Calculated properties

NiAuF5 [P4/mmm, No. 123] by r²SCAN+U → E_AFM − EFM at the same geometry -22.8 meV per magnetic atom, Δ(E_↑↓ − E_↑↑) per 1% increase in cell volume 0.97 meV per magnetic atom, excess volume ΔV/V of the FM configuration over the antiparallel configuration 0.20 %, local moment size ratio mFM/m_AFM 1.04, relative decrease in the AFM stabilization energy for a 1% volume expansion 4.3 %, AFM stabilization energy relative to FM order at identical geometry 23 meV per magnetic atom
La4B7C9 [Imm2, No. 44] by PBE → ρ 5.33 g/cm³, formation energy ΔEcp relative to the most competing phases 39 meV/atom, E_coh 6.93 eV/atom, density of states at the Fermi energy 0.22 per eV per atom